Computed values

Zr3Os2Cd2 (space group I4/mmm) by DFT-PBEsol => bulk modulus 130 GPa
BiIn2O3ClF2 (space group Pbcm) by r²SCAN+rVV10 => shear modulus 39 GPa, Young's modulus 100 GPa
Hf4Os5Si (space group P4/mmm) by DFT (r2SCAN) => density 17.35 g/cm³, energy above competing phases 93 meV/atom, cohesive energy 7.71 eV/atom, states at Fermi level 0.10 per eV per atom
Ba2Zn(001) slab (space group I4/mmm), slab: large by RPBE => adsorption energy of N by RPBE -0.70 eV